orthorhombic Ga4AlPN4 [Imm2, #44] by GGA-PBEsol -> energy of mixing from Ga4AlP5 and Ga4AlN5 in the Imm2 structure 170.4 meV/atom
Ga4AlP2N3 [Cm] by GGA-PBEsol -> energy of mixing from Ga4AlP5 and Ga4AlN5 in the Imm2 structure 203.7 meV/atom